Computed values

According to HISS, Cs2PdSe2 [Pbam] has a Debye temperature from elastic constants of 147.2 K.

According to GGA-PBEsol, Na2Ta2SeS3 [P3m1] has a Debye temperature from elastic constants of 351.1 K.